DFT results

HSE12s predicts that the (110) face of monoclinic FeCo3Ni2 in No. 12 (t_film = 9.6 Å) (remark: doubtful: the run may have ended in a false, metastable or unconverged electronic or spin state) has a net moment of 1.91 μB per atom. RS-DDH gives thallium at the silicon position (TlSi) (site 3 of 3) in orthorhombic BaSi2 in No. 62 (1 out of 16) a calculated gap between filled and empty levels of 0.223 eV, a net spin moment of the cell of 1 μB and a largest spin moment on one atom of 0.126 μB. PBEsol+DMFT gives a sheet of ZrVSe4 in P2/m (1 layer) a calculated band gap of 0.00 eV. PBEsol gives Zn8SSeTe6 in Pmm2 a calculated widest gap near the Fermi level of 0.960 eV and a calculated gap between filled and empty levels of 0.960 eV. LDA predicts that germanium at the sulfur position (GeS) in famatinite Cu3SbS4 in No. 121 (1 out of 16) has a density of states within about 0.4 eV of the Fermi level of 0.319 states/eV per atom. N12-SX predicts that Te substituting for I (next to 1 Ca and 2 Cd) in CaCdI4 in C2/m (1 in 24) has a calculated widest gap near the Fermi level of 1.640 eV, a calculated gap between filled and empty levels of 1.139 eV, a net spin moment of the cell of 1 μB and a largest spin moment on one atom of 0.557 μB. HISS gives lutetium at the indium position (LuIn) in cubic InP in No. 216 (1 out of 16) a calculated widest gap near the Fermi level of 2.047 eV and a calculated gap between filled and empty levels of 2.047 eV. Experimentally, undoped InP (cubic (-43m), F-43m) has a band gap of 1.35 eV. PBEsol gives a neutral nickel-on-palladium antisite (NiPd) in cubic RhPdNiAl in No. 216 (32-atom cell, chemical potentials of the pure elements) a defect formation energy of 0.48 eV. PBEsol+D3 gives gallium at the zinc position (GaZn) (site 1 of 4) in rhombohedral BeZn4S5 in No. 160 (1 out of 12) (remark: doubtful: the moment doesn't fit the electron count, so bands are partly filled on this k-mesh) a net spin moment of the cell of 0.875 μB and a largest spin moment on one atom of 0.203 μB. r2SCAN predicts that the (100) face of monoclinic V3Co7 in No. 12 (t_film = 12.4 Å) (remark: doubtful) has a density of states within about 0.2 eV of the Fermi level of 0.692 states/eV per atom, a spin polarisation near the Fermi level of -55.03 % and a largest spin moment on one atom of 1.888 μB. HSE06 predicts that a thin film exposing the (100) face of Pd2ZnIn2 (approximately 10 Å thick, indexed in the ordered unit cell, with Sn on the outermost In sites) has a work function of 4.68 eV. AM05 predicts that the (110) face of orthorhombic AuAg in No. 51 (t_film = 12.2 Å) has a density of states within about 0.2 eV of the Fermi level of 0.287 states/eV per atom. DD-r²SCANH predicts that a neutral bromine-on-manganese antisite (BrMn) in tetragonal RbMnCl2Br in No. 140 (supercell of 40 atoms) (remark: doubtful) has a calculated gap between filled and empty levels of 1.132 eV. HSE03 predicts that the (100) surface of RbNbAsO5Cl in P4/nmm (10.0 Å film) has a calculated smallest direct gap of 4.341 eV. PBEsol gives orthorhombic Mg2Cd3S4Se in No. 44 a transverse speed of sound in a polycrystal of 2.058 km/s and an elastic Debye temperature of 237.7 K. PBEsol gives the (100) face of tetragonal HfCuGe2 in No. 129 (t_film = 3.8 Å) a work function of 4.35 eV.